DFT results

[r2SCAN, for the best-conducting or the mean polarisation] B2 LaCd (remark: above a zero of ε1 at 0.76 eV that is too damped to count): energy of the lowest plasmon for the best-conducting or the mean polarisation = 8.61 eV
[r2SCAN, for the best-conducting or the mean polarisation] Ti₄NbIn₃ (space group I4/mmm, #139) (remark: above a zero of ε1 at 0.23 eV that is too damped to count): energy of the lowest plasmon for the best-conducting or the mean polarisation = 14.63 eV
[r2SCAN, for the best-conducting or the mean polarisation] ZrAs (space group Fm-3m, #225) (remark: above a zero of ε1 at 1.78 eV that is too damped to count): energy of the lowest plasmon for the best-conducting or the mean polarisation = 18.61 eV
[r2SCAN, for the best-conducting or the mean polarisation] Ni₂Si (space group Pnma, #62) (remark: above a zero of ε1 at 1.66 eV that is too damped to count): energy of the lowest plasmon for the best-conducting or the mean polarisation = 21.58 eV
[r2SCAN, for the best-conducting or the mean polarisation] Zr₂CuGeSi₃ (space group Cmcm, #63) (remark: above a zero of ε1 at 0.60 eV that is too damped to count): energy of the lowest plasmon for the best-conducting or the mean polarisation = 18.01 eV
[r2SCAN, for the best-conducting or the mean polarisation] TiMo3 (space group Immm) (remark: above a zero of ε1 at 3.30 eV that is too damped to count): energy of the lowest plasmon for the best-conducting or the mean polarisation = 11.15 eV
[r2SCAN+rVV10, for the best-conducting or the mean polarisation] Sc5Sb4S (space group R-3m) (remark: above a zero of ε1 at 0.72 eV that is too damped to count): energy of the lowest plasmon for the best-conducting or the mean polarisation = 16.32 eV
[r2SCAN, for the best-conducting or the mean polarisation] CaNi₅ (space group P6/mmm, #191): energy of the lowest plasmon for the best-conducting or the mean polarisation = 8.01 eV